CoAuSn4 (P4/mmm, no. 123), (101) slab, d_slab = 7.4 Å
functional: HSE
calculated E_gap: 0.00 eV

CoIn4 (Pm-3m, no. 221)
functional: WC
calculated E_gap: 0.00 eV